Computed values

When an O atom (bonded to 3 In and 1 Zn; 2.93 Å from the defect) at an O vacancy (charge 0; the missing O was bonded to 3 In; nearest metals In at 1.4 Å, In at 2.1 Å, In at 2.4 Å, In at 3.3 Å and In at 3.3 Å) in non-crystalline In-Zn oxide of metal composition In:Zn = 2:1 is calculated with LAK on r2SCAN geometries (remark: such values missed their lab check; a learned potential made the glass), the quadrupole coupling C_Q of ¹⁷O is -2.40 MHz.
When the gas-phase reaction Sn(allyl)Cl3 → SnCl3 + allyl is calculated with r2SCAN-D4//PBE0-D3(BJ) (remark: not checked against measurements), the bond dissociation enthalpy at 298 K is 184.0 kJ/mol.